Simulation summary

amorphous MoO3 with 4.1 OH per nm² (a model of molybdenum's native oxide), carrying the product of Ru(PhEt)(Et-chd) → Ru(PhEt)* + Et-chd, reaction Ru(PhEt)* + H2 → Ru(H2)* + PhEt, supercell area of 1.46 nm² by r2SCAN+rVV10 (remark: not checked against measurements; a lower path may exist; a structure isn't fully relaxed; from a constrained structure, not a true saddle; includes a rearrangement of the surface; its electronic state is in doubt; one patch of a glass that a learned potential made; the precursor's own reaction is doubtful) => activation barrier (from the adsorbed state) 0.85 eV
bare W(110) slab, reaction Mo(cht)(CO)3 → Mo(cht)(CO)2* + CO* (Mo(cht)(CO)3 = tricarbonyl(cycloheptatriene)molybdenum) at a full inhibitor layer of pyridine (bound by pyridine → C5H4N* + ½ H2; 4.7 per nm²), supercell area of 1.48 nm² by optB88-vdW//r2SCAN+rVV10 (remark: not checked against measurements; a higher saddle may lie on the way; the inhibitors move aside, over an unknown barrier) => transition-state energy (relative to the separated reactants) 2.45 eV, activation barrier (from the adsorbed state) 3.21 eV, shift of the transition-state energy by the inhibitor (inhibited less uninhibited surface, each at its best site) 7.27 eV
amorphous WO3 with 4.1 OH per nm² (a model of tungsten's native oxide), carrying the product of O-H* + Ru(acac)2(CO)2 → O-Ru(acac)(CO)2* + Hacac, H2 adsorbed, 1.46 nm² cell by transition-state theory on HSE06-D3(BJ)//r2SCAN+rVV10 (remark: not checked against measurements; one patch of a glass that a learned potential made; the precursor's own reaction is doubtful) => log10 of the rate constant of molecular desorption in s⁻¹ (150 °C) 12.3, log10 of the rate constant of molecular desorption in s⁻¹ (250 °C) 12.6, log10 of the rate constant of molecular desorption in s⁻¹ (350 °C) 12.7, log10 of the rate constant of molecular desorption in s⁻¹ (450 °C) 12.8
methylated amorphous SiO2 (a model of SiOCH), with 2.8 Si-CH3 and 1.4 OH per nm², carrying the product of O-H* + Mo(cht)(CO)3 → O-Mo(CO)3(cht·H)*, H2 adsorbed, supercell area of 1.45 nm² by r2SCAN+rVV10 (remark: not checked against measurements; one patch of a glass that a learned potential made; the precursor's own reaction is doubtful; the slab may have a lower form) => molecular adsorption energy (negative if bound) -0.07 eV
bare Ru(0001) slab, reaction Ta(NtBu)(NMe2)3 → Ta(NtBu)(NMe2)2* + NMe2* (Ta(NtBu)(NMe2)3 = (tert-butylimido)tris(dimethylamido)tantalum) at a full inhibitor layer of butanethiol (bound by BuSH → C4H9S* + ½ H2; 5.7 per nm²), supercell area of 1.57 nm² by optB88-vdW//r2SCAN+rVV10 (remark: not checked against measurements; a surface atom is drawn up, over an unknown barrier; from a constrained structure, not a true saddle) => transition-state energy (relative to the separated reactants) 6.23 eV, activation barrier (from the adsorbed state) 7.21 eV, shift of the transition-state energy by the inhibitor (inhibited less uninhibited surface, each at its best site) 9.16 eV
a-HfO2 with an OH site density of 6.7 sites/nm², reaction [C8H17O3P]H* + HfCp(NMe2)3 → [C8H17O3P]Hf(C5H5)(NMe2)2* + HNMe2 (HfCp(NMe2)3 = (cyclopentadienyl)tris(dimethylamido)hafnium) at a full inhibitor layer of octylphosphonic acid (bound by OctPO3H2 + OH* → PC8H17O3* + H* + H2O; 5.0 per nm²), less one molecule per cell,, supercell area of 1.19 nm² by HSE06-D3(BJ)//r2SCAN+rVV10 (remark: not checked against measurements; from a constrained structure, not a true saddle; one patch of a glass that a learned potential made; the reference layer relaxed to a lower form) => transition-state energy (relative to the separated reactants) 4.31 eV, activation barrier (from the adsorbed state) 5.05 eV
bare Cu(111) versus amorphous Ta2O5 with 4.7 OH per nm², initial uptake of dimethylbis(methylcyclopentadienyl)hafnium with no inhibitor, precursor at 10 Pa by transition-state theory on r2SCAN+rVV10 (no better than guessing on published processes) (remark: this method missed its lab check on sticking probabilities; first steps on ideal surfaces, not a film's selectivity; one patch of a glass that a learned potential made; the limits are for a further step that takes 1 s or no time; the slab has a lower form; this approach missed its lab check on selectivity; uptake on Cu(111) may be too high; uptake on Ta2O5 may be too high) => lower limit of log10 of the uptake rate on Cu(111) over that on Ta2O5 (150 °C) -4.6, lower limit of log10 of the uptake rate on Cu(111) over that on Ta2O5 (250 °C) -4.6, lower limit of log10 of the uptake rate on Cu(111) over that on Ta2O5 (350 °C) -4.5, upper limit of log10 of the uptake rate on Cu(111) over that on Ta2O5 (150 °C) 0.0, upper limit of log10 of the uptake rate on Cu(111) over that on Ta2O5 (250 °C) -2.1, upper limit of log10 of the uptake rate on Cu(111) over that on Ta2O5 (350 °C) -2.8
amorphous Si3N4 film surface with NH2 and NH site densities of 4.3 and 4.3 nm⁻², respectively, reaction N-H* + Hf(NMe2)4 → N-Hf(NMe2)3* + HNMe2 (Hf(NMe2)4 = tetrakis(dimethylamido)hafnium) at a full inhibitor layer of octylphosphonic acid (bound by OctPO3H2 + NH2* → PC8H18O3* + NH3; 4.3 per nm²), cell footprint 1.16 nm², gas pressure set to 10 Pa by transition-state theory on rev-vdW-DF2//r2SCAN+rVV10 (remark: not checked against measurements; from a constrained structure, not a true saddle; its edge-sharing tetrahedra may be unusually reactive; one patch of a glass that a learned potential made; other bonds change too; the final products' energy is unknown; the slab has a lower form; with estimated vibrations) => log10 of the net rate per site in s⁻¹, ignoring competing reactions (150 °C) -152.2, log10 of the net rate per site in s⁻¹, ignoring competing reactions (250 °C) -124.4, log10 of the net rate per site in s⁻¹, ignoring competing reactions (350 °C) -105.5
bare Cu(111), reaction Ru(EtCp)2 → Ru(EtCp)* + EtCp* (Ru(EtCp)2 = bis(ethylcyclopentadienyl)ruthenium) at a full inhibitor layer of p-toluidine (bound by toluidine → C7H8N* + ½ H2; 4.0 per nm²), 1.48 nm² cell, gas at 10 Pa by transition-state theory on r2SCAN+rVV10 (remark: not checked against measurements; a surface atom is drawn up, over an unknown barrier; from a constrained structure, not a true saddle; the inhibitors move aside, over an unknown barrier; with estimated vibrations) => log10 of the prefactor of the reaction from the adsorbed state in s⁻¹ (250 °C) 13.9, log10 of the rate constant of the reaction from the adsorbed state in s⁻¹ (250 °C) -26.7
bare (100) face of TiN, reaction [C4H9S]* + AlHMe2 → Me* + [C4H9S]AlHMe (AlHMe2 = hydridodimethylaluminium) at a full inhibitor layer of butanethiol (bound by BuSH → C4H9S* + ½ H2; 5.6 per nm²), cell footprint 1.78 nm², gas pressure set to 10 Pa by transition-state theory on r2SCAN+rVV10 (remark: not checked against measurements; from a constrained structure, not a true saddle; other bonds change too; the reference layer relaxed to a lower form; the top may be a constrained point on the way into the layer; with estimated vibrations) => log10 of the reaction probability per collision (250 °C) -13.4
a-Al2O3 with an OH site density of 7.2 sites/nm², reaction O-H* + InCp → O-In* + CpH (InCp = (cyclopentadienyl)indium) at a full inhibitor layer of (dimethylamino)trimethylsilane (bound by SiMe3(NMe2) + H* → SiC3H9* + C2H7N; 2.7 per nm²), cell footprint 1.11 nm², gas pressure set to 10 Pa by transition-state theory on r2SCAN+rVV10 (remark: not checked against measurements; one patch of a glass that a learned potential made; the slab has a lower form; with estimated vibrations) => log10 of the net rate per site in s⁻¹, ignoring competing reactions (150 °C) -3.5, log10 of the net rate per site in s⁻¹, ignoring competing reactions (250 °C) -2.8, log10 of the net rate per site in s⁻¹, ignoring competing reactions (350 °C) -2.3
rutile SnO2(110), hydroxylated (terminal OH: 4.7 nm⁻², bridging OH: 4.7 nm⁻²), reaction O-H* + Ru(tmm)(CO)3 → O-Ru(CO)3(tmm·H)* (Ru(tmm)(CO)3 = tricarbonyl(trimethylenemethane)ruthenium), supercell area of 1.29 nm² by ωB97M-V//r2SCAN+rVV10 (remark: r2SCAN+rVV10 missed its lab check on barriers; a lower path may exist; other bonds change too; sensitive to the slab's thickness) => activation barrier (from the adsorbed state) 1.17 eV, transition-state energy (relative to the separated reactants) 0.60 eV
bare Pt(111) slab, H2 adsorbed on a full inhibitor layer of butanethiol (bound by BuSH → C4H9S* + ½ H2; 5.4 per nm²), supercell area of 1.67 nm² by transition-state theory on optB88-vdW//r2SCAN+rVV10 (remark: r2SCAN+rVV10 missed its lab check on layers' densities and losses; the reference surface relaxed to a lower form) => log10 of the rate constant of molecular desorption in s⁻¹ (150 °C) 11.3, log10 of the rate constant of molecular desorption in s⁻¹ (250 °C) 11.2, log10 of the rate constant of molecular desorption in s⁻¹ (350 °C) 11.1, log10 of the rate constant of molecular desorption in s⁻¹ (450 °C) 11.1
bare Mo(110) slab, reaction MoF6 → MoF4* + F* + F* at a full inhibitor layer of bis(dimethylamino)dimethylsilane (bound by SiMe2(NMe2)2 → SiC6H17N2* + ½ H2; 2.0 per nm²), less one molecule per cell,, supercell area of 1.54 nm² by r2SCAN+rVV10 (remark: not checked against measurements) => reaction energy (from the separated reactants to the adsorbed products) -6.19 eV
wurtzite CoO(0001) with 5.7 bridging OH per nm² (a model of cobalt's native oxide), reaction O-[C4H12NSi]* + Hf(NMe2)4 → O-Hf(NMe2)3* + [C4H12NSi]NMe2 (Hf(NMe2)4 = tetrakis(dimethylamido)hafnium) at a full inhibitor layer of bis(dimethylamino)dimethylsilane (bound by SiMe2(NMe2)2 + H* → SiC4H12N* + C2H7N; 2.8 per nm²), 1.40 nm² cell, gas at 10 Pa by transition-state theory on rev-vdW-DF2//r2SCAN+rVV10 (remark: not checked against measurements; from a constrained structure, not a true saddle; other bonds change too; the final products' energy is unknown; this method nearly closes the oxide's gap; with estimated vibrations) => log10 of the net rate per site in s⁻¹, ignoring competing reactions (150 °C) -54.9, log10 of the net rate per site in s⁻¹, ignoring competing reactions (250 °C) -45.5, log10 of the net rate per site in s⁻¹, ignoring competing reactions (350 °C) -39.0
bare W2N(001) with the tetragonal β-Mo2N structure, reaction Ru(tmm)(CO)3 → Ru(tmm)(CO)2* + CO* (Ru(tmm)(CO)3 = tricarbonyl(trimethylenemethane)ruthenium), supercell area of 1.46 nm² by RPBE//r2SCAN+rVV10 (remark: r2SCAN+rVV10 missed its lab check on barriers; an unconfirmed saddle; its electronic state is in doubt; the saddle may be that of another motion; the slab has a lower form) => transition-state energy (relative to the separated reactants) -0.65 eV
disordered RuO2 layer on Ru(0001), with 3.8 OH per nm² (a model of ruthenium's native oxide), reaction Ru(EtCp)2 → C14H17Ru* + H* (by C-H scission; Ru(EtCp)2 = bis(ethylcyclopentadienyl)ruthenium) at a full inhibitor layer of (dimethylamino)trimethylsilane (bound by SiMe3(NMe2) + H* → SiC3H9* + C2H7N; 2.5 per nm²), cell footprint 1.57 nm², gas pressure set to 10 Pa by transition-state theory on rev-vdW-DF2//r2SCAN+rVV10 (remark: not checked against measurements; a product has no bond to the surface, and might desorb; from a constrained structure, not a true saddle; its electronic state is in doubt; one patch of a glass that a learned potential made; the product can fall back, so it assumes a further step that takes 1 s; with estimated vibrations) => log10 of the net rate per site in s⁻¹, ignoring competing reactions (150 °C) -33.9, log10 of the net rate per site in s⁻¹, ignoring competing reactions (250 °C) -30.2, log10 of the net rate per site in s⁻¹, ignoring competing reactions (350 °C) -27.7
a-Ta2O5 with an OH site density of 4.7 sites/nm², reaction C2H5O* + H2 → EtOH + H* at a full inhibitor layer of ethanol (bound by EtOH + OH* → C2H5O* + H2O; 4.7 per nm²), cell footprint 1.27 nm², gas pressure set to 10 Pa by transition-state theory on rev-vdW-DF2//r2SCAN+rVV10 (remark: r2SCAN+rVV10 missed its lab check on layers' densities and losses; a higher saddle may lie on the way; an unconfirmed saddle; one patch of a glass that a learned potential made; the loss may only thin the layer; the slab has a lower form; with estimated vibrations) => log10 of the net rate per site in s⁻¹, ignoring competing reactions (150 °C) -14.7, log10 of the net rate per site in s⁻¹, ignoring competing reactions (250 °C) -10.6, log10 of the net rate per site in s⁻¹, ignoring competing reactions (350 °C) -7.9, log10 of the net rate per site in s⁻¹, ignoring competing reactions (450 °C) -6.2